Computed values

Formula  Symmetry  System  Functional  Result
WGeSi  Cm  neutral Ge monovacancy (VGe) (next to 2 Ge, 3 Si and 5 W), 36-atom supercell  DFT-PBEsol  N(E) within ~0.4 eV of EF 0.305 states/eV per atom
In3Ga5N8  P3m1  -  PET-OMat-S (machine-learned potential)  formation energy per atom -0.24 eV atom⁻¹